{"formula": "gas-phase dissociative ionization e⁻ + 1-C6H12 → nPr⁺ (rearranged) + allyl + 2 e⁻", "case": "parent molecule: 1-hexene, allyl: allyl radical", "xc": "PBE0-D3(BJ)//ωB97X-D3(BJ)", "thermochemical threshold energy at 0 K [eV]": 10.16}